## Li4Br3Cl (space group Pm-3m, cubic)
DFT-LDA results
hole effective mass (harmonic mean over directions): 0.993 m_e
arithmetic mean of the Voigt and Reuss shear moduli: 22.73 GPa
Hill Young's modulus E_H: 56.00 GPa
LiCl–LiBr mixing energy (Fm-3m endmembers as reference): 11.77 meV per atom
ν_VRH: 0.232
longitudinal wave speed c_L in a polycrystal: 4.321 km s⁻¹